DFT results

LiH2SeI (P2_1) by optB86b-vdW → density ρ 3.09 g/cm³, energy above the convex hull of competing phases 44 meV per atom
LiSb3O8 (P2_1/c), (110) slab by DFT (r2SCAN) (remark: may be polar) → surface formation energy 1.5 J/m2
ScHf3Si4 (Pmm2), (001) slab by RPBE → RPBE molecular adsorption energy of N2 -0.39 eV
Ti4AlGe7 (I-4m2) by DFT (r2SCAN) → density ρ 6.32 g/cm³, energy above the convex hull of competing phases 9 meV per atom, cohesive energy per atom 4.57 eV atom⁻¹, D(EF) 0.22 per eV per atom